Computed values

KBrO$_4$ (Pnma) / r²SCAN / number of electrons in occupied 3p states per K atom: 6.0 / occupied K 3p band center relative to the valence band maximum: -10.23 eV / number of electrons in occupied 4p states per Br atom: 1.7 / occupied Br 4p band center relative to the valence band maximum: -5.91 eV / number of electrons in occupied 2p states per O atom: 4.8 / occupied O 2p band center relative to the valence band maximum: -1.78 eV
LiAg2MnCl6 (P1) / r2SCAN+U shifted to the HSE06 gap / 589 nm refractive index for polarization 12° off the c-axis: 0.97 / RI at 589 nm (vibration direction 50° from a): 1.49 / index of refraction at 589 nm along a principal axis tilted 48° from b: 1.69